Formula, System, Method, Remark, Gain of s electrons in the atom's sphere (relative to the same atom without the defect)
low-density amorphous InGaZnO4 (5.24 g/cm³), "In atom (with a share of the trapped electrons; neighbours O at 2.15, 2.23 and 2.40 Å; nearest metal Zn at 2.63 Å; 3.1 Å from the defect) at interstitial H (charge -1; as a hydroxyl; nearest metals Zn at 2.4 Å, Zn at 2.5 Å, Zn at 2.6 Å, In at 3.1 Å and Ga at 3.3 Å)", r²SCAN, "a learned potential made the glass; metals trap two of the electrons, and in HSE06 such forms are almost never as stable as charge +1; includes a lasting rearrangement of the glass", 0.24